- cubic GaP, nitrogen atom occupying a phosphorus lattice site complexed with a gallium-site vacancy, C3v-symmetric defect, net charge -1: DFT-r2SCAN (remark: the cell may be too small) mean distance from N to 3 Ga neighbours (for the defect's N, 64-site cell, one k-point) 1.913 Å, net spin moment 2 μB